First-principles data

With PBE0-D3(BJ)/SMD//B3LYP-D4, we obtain for hydrolytic cleavage of the germanium–oxygen bond of the GeO2 model compound Ge(OH)F2-OGe(OH)3 by H2O in an aqueous medium (pure water, 3 explicit water molecules added, associative alternative to the lowest pathway identified) (remark: this method missed its lab check) a maximum Gibbs energy rise from the reactants or any minimum to a later transition state at 25 °C of 32.5 kJ/mol.

With ωB97M-V/C-PCM//B3LYP-D4, we obtain for the bond-cleaving attack of F⁻ in water on the Ti–N bond of TiF3-NH2 (a model cluster for an oxidized Ti nitride surface) (3 additional explicit H₂O, etchant at 1 mol L⁻¹, path starting with binding of the new group at the metal center) (remark: this method missed its lab check; the metal has fewer neighbors than in many solids, so may react far more easily than its film; the metal may hold too few waters; ωB97M-V's barriers on metals are below measured ones) a maximum Gibbs energy rise from the reactants or any minimum to a later transition state at 25 °C of 38.5 kJ/mol and a log10 of the Eyring rate constant per bond (s⁻¹) at 25 °C and 1 M etchant of 6.1.

Calculations on the aqueous cleavage of the Ga-O bond of Ga(OH)2(H2O)-OSn(OH)3 (a cluster model of an oxide of In, Ga, Zn or Sn, such as IGZO or ITO) by acid hydrolysis with H3O⁺ (3 extra explicit H2O, [etchant] = 1 M, hydrolysis pathway) with r2SCAN-D4/SMD//B3LYP-D4 (remark: this method missed its lab check; the metal has fewer neighbors than in many solids, so may react far more easily than its film; the metal may hold too few waters; ωB97M-V's barriers on metals are below measured ones; forms with a further bridge, which can be much lower, were left out) yield a maximum Gibbs energy rise from the reactants or any minimum to a later transition state at 25 °C of 47.4 kJ/mol and a log10 of the Eyring rate constant per bond (s⁻¹) at 25 °C and 1 M etchant of 4.5.

Calculations on Ga-O cleavage by aqueous acetic acid in a Ga(OH)2(H2O)-OGa(OH)2(H2O) cluster representing Ga2O3 (3 additional explicit H₂O, etchant at 1 mol L⁻¹, path starting with binding of the new group at the metal center) with PBE0-D3(BJ)/SMD//B3LYP-D4 (remark: this method missed its lab check; the metal has fewer neighbors than in many solids, so may react far more easily than its film; the metal may hold too few waters; ωB97M-V's barriers on metals are below measured ones; forms with a further bridge, which can be much lower, were left out) yield a maximum Gibbs energy rise from the reactants or any minimum to a later transition state at 25 °C of 39.7 kJ/mol and a log10 of the Eyring rate constant per bond (s⁻¹) at 25 °C and 1 M etchant of 5.8.

Calculations on the wet-etch step in which aqueous OH⁻ breaks the Si-H bond in silicon native oxide (modeled as the cluster Si(OSiH3)(SiH3)2-H) (extra explicit waters: 3, etchant: 1 M, mechanism: associative) with PBE0-D3(BJ)/SMD//B3LYP-D4 (remark: this method missed its lab check; rough, as its top isn't a saddle) yield a maximum Gibbs energy rise from the reactants or any minimum to a later transition state at 25 °C of 36.9 kJ/mol and a log10 of the Eyring rate constant per bond (s⁻¹) at 25 °C and 1 M etchant of 6.3.

Calculations on the aqueous cleavage of the Si-Si bond of SiH(SiH3)(OH)-SiH3 (a cluster model of silicon) by acid hydrolysis with H3O⁺ (3 further explicit waters, etchant at 1 mol/L, associative path) with ωB97M-V/SMD//B3LYP-D4 (remark: this method missed its lab check; probably too high, as the hydronium must stay beside the bond) yield a maximum Gibbs energy rise from the reactants or any minimum to a later transition state at 25 °C of 153.3 kJ/mol, a log10 of the Eyring rate constant per bond (s⁻¹) at 25 °C and 1 M etchant of -14.1 and a log_10 of the per-bond second-order Eyring rate constant (M⁻¹ s⁻¹) at 25 °C in the dilute limit of -14.1.

With r2SCAN-D4/SMD//B3LYP-D4, we obtain for the Si–Si bond-breaking reaction in H2O solution between the F⁻ anion and an edge SiHF-Si unit of the H-saturated Si10 cage representing a silicon (100) facet (extra explicit waters: 3, etchant: 1 M, mechanism: associative) (remark: this method missed its lab check; B3LYP-D4 and ωB97M-V disagree, so the saddle may be misplaced) a maximum Gibbs energy rise from the reactants or any minimum to a later transition state at 25 °C of 50.1 kJ/mol and a log10 of the Eyring rate constant per bond (s⁻¹) at 25 °C and 1 M etchant of 4.0.

Calculations on the aqueous cleavage of the Si-O bond of SiF3-OSi(OH)2F (a cluster model of SiO2) by HF2⁻ (3 further explicit waters, etchant at 1 mol/L, associative path) with LC-ωPBE-D3(BJ)/SMD//B3LYP-D4 (remark: this method missed its lab check) yield a maximum Gibbs energy rise from the reactants or any minimum to a later transition state at 25 °C of 25.7 kJ/mol and a log10 of the Eyring rate constant per bond (s⁻¹) at 25 °C and 1 M etchant of 8.3.